[r²SCAN+rVV10] (010) monoclinic Tl6Cd2Br3Cl7 surface (Cm): surface energy σ = 0.27 J m-2
[r2SCAN meta-GGA] tetragonal Mg2NiPt9 (P4/mmm): crystal density = 17.35 g cm⁻³, ΔE vs. competing phases = 6 meV/atom, E_coh = 5.38 eV/atom, electronic density of states at the Fermi level N(E_F) = 0.92 per eV per atom
[r²SCAN+U] tetragonal Mg2VF6 (P4_2/mnm): cell volume per atom = 11.4 Å^3/atom
[HSE06 hybrid DFT] tetragonal Na2ZnTiSe4 (I-42m): calculated VBM–CBM gap = 2.46 eV
[HSE06 hybrid DFT] orthorhombic Y2CdWO7 (Cmcm): calculated VBM–CBM gap = 2.77 eV
[r2SCAN meta-GGA] SrCa3Zr16C12N8 (R-3m), (0001) surface: work function φ = 2.68 eV
[HSE06 hybrid DFT] W7Sb8S14 (P3): calculated direct gap E_g^dir = 1.21 eV, calculated energy gap including spin-orbit interaction = 0.89 eV
[r2SCAN meta-GGA] VWSn (P4/nmm): cell volume per atom = 18.8 Å^3/atom
[r2SCAN meta-GGA] RuPt (P4/mmm), (103) surface: surface energy σ = 2.35 J m-2
[r2SCAN meta-GGA] tetragonal MgHg2CdGe2Si2P8 (P-4): r2SCAN-calculated ε_inf = 10.84
[r2SCAN meta-GGA] MgCd2Se2S (Cmc21): r2SCAN-calculated ε_inf = 5.25
[HSE06 hybrid DFT] cubic PtTcP8F24 (P-43m): calculated VBM–CBM gap = 2.32 eV